DD-r2SCAN run on InGaZnO₄ [P2/m], vacancy–vacancy defect pair (V_O–V_Ga), cation-ordered model, O sublattice site surrounded by 2 Ga + 2 Zn at 2.03 Å on average, spin moment 1 μB at charge +2 and 2 μB at charge +1, higher-energy local minimum at charge +1 (remark: one charge is never the lowest (negative U); from an extrapolated curve; such values missed their lab check) finished: reorganisation energy λ for q = +1, starting at the q = +2 equilibrium geometry = 1.12 eV, Huang–Rhys factor on the q = +1 potential energy surface, starting from the q = +2 structure = 48
rev-vdW-DF2//r2SCAN+rVV10 run on pristine TiN(100), reaction Ru(EtCp)2 → C14H17Ru* + H* (by C-H scission, on the surface's metal atoms; Ru(EtCp)2 = bis(ethylcyclopentadienyl)ruthenium), surface cell area 1.16 nm² (remark: r2SCAN+rVV10 missed its lab check on barriers; crowded by its periodic images; its electronic state is in doubt) finished: activation energy Ea referenced to the adsorbed state = 1.35 eV
r2SCAN+rVV10//rev-vdW-DF2 run on *CH₃NCH₂ → *CH₃NCH + *H on the Al/Co-terminated CoAl(110) facet (remark: not checked against measurements; the slab's lower magnetic state isn't used) finished: reaction energy relative to isolated adsorbed species, without coadsorbate interactions = -0.55 eV
HSE06 hybrid DFT run on sapphire (Al₂O₃), substitutional zirconium on the aluminum site (Zr_Al) (remark: this method missed its lab check on levels) finished: 300 K emission peak width (FWHM) for capture of a VBM hole by the 0 charge state = 0.78 eV
PBEsol on HSE06 geometries run on quartz (SiO₂) [P3₂21], vacancy–zirconium defect pair (V_O–Zr_Si), charge +1, spin 1/2, about C1 symmetry, nucleus: O with 2 Si at 1.59 to 1.65 Å, 1.59 Å from the atom with the most spin (remark: this charge is never the stable one) finished: ¹⁷O Fermi contact term = -57.8 MHz, ¹⁷O dipolar hyperfine coupling T (A∥ = a_iso + 2T) = -12.0 MHz, ¹⁷O NQCC = -4.90 MHz, N↑ − N↓ in the atom's Voronoi cell = 0.079 electrons
r2SCAN meta-GGA run on MoBe₁₂ [I4/mmm], r2SCAN-relaxed structure finished: ⟨vF⟩ = 7.36 ×10⁵ m/s
r2SCAN+rVV10 run on (110)-cut slab of alpha-PbO₂-type SnO₂ (Pbcn) with 4 cationic layers and vacuum on both sides, orientation given in the axes of a 4.7 × 5.7 × 5.2 Å cell, both faces clean (remark: not checked against measurements) finished: effective coordination number (ECN) in cation layer 1 from the surface, top and bottom averaged = 5.4, effective coordination number (ECN) in cation layer 2 from the surface, top and bottom averaged = 6.0
r2SCAN+rVV10 run on Si(111) capped by a monolayer of H, one on each topmost Si, etch step (*Si)GeBr3 → *SiBr + GeBr2(g) (GeBr2 leaving), 1.15 nm² supercell finished: r(Si–Br) for the newly formed bond, product = 2.26 angstrom